{"compound": "(011̄1)-oriented Fe₂ScF₉ surface", "space_group": "P3̄m1", "system": "top layer a half-occupied layer of F, then Fe₂ScF₆, from the bulk band edges", "method": "r2SCAN+U", "electron affinity (EA) [eV]": 6.3}
{"compound": "NiAs-type barium monoxide", "space_group": "P6₃/mmc", "system": "Y(Ba) center", "method": "r2SCAN with HSE06 band edges", "remark": "further charges may be stable", "(+/0) CTL above the VBM [eV]": 3.79, "(+/0) CTL below the CBM [eV]": 0.02}
{"compound": "Y₂ScN₃", "space_group": "P3̄m1", "system": "S(N) center, 2d position, fractional coordinates 1/3, 2/3, 0.85", "method": "HSE06", "remark": "further charges may be stable", "(+/0) CTL above the VBM [eV]": 0.99, "(+/0) CTL below the CBM [eV]": 0.00}
{"compound": "(103)-oriented Sr₅BiNi₂O₁₀ surface", "space_group": "I4/mmm", "system": "top layer O, then Sr", "method": "r2SCAN", "electron work function [eV]": 4.2}